According to HSE06 + one-dimensional multiphonon theory, Fe on Ga's site next to a vacancy of N in wurtzite GaN [P63mc] (net spin 4 μB at charge 0 and 3 μB at charge -1) (remark: a real capture probably passes through an excited state; other routes probably dominate; such values missed their lab check badly, and real capture can be far faster) has a direct multiphonon capture cross-section at 450 K (hole capture at charge -1) of 5.7e-23 cm², a direct multiphonon capture coefficient at 300 K (hole capture at charge -1) of 3e-17 cm³/s and an activation energy of the capture cross-section near 300 K (hole capture at charge -1) of 0.16 eV.